- MnTa2S6 (C2/m): r2SCAN+rVV10 one-dimensional rms displacement of Mn atoms at 298 K 0.098 angstrom, one-dimensional rms displacement of Ta atoms at 298 K 0.080 angstrom, one-dimensional rms displacement of S atoms at 298 K 0.090 angstrom
- Sr2GeO4 (Fddd, No. 70): DFT (r2SCAN) one-dimensional rms displacement of Sr atoms at 298 K 0.091 angstrom, one-dimensional rms displacement of Ge atoms at 298 K 0.079 angstrom, one-dimensional rms displacement of O atoms at 298 K 0.103 angstrom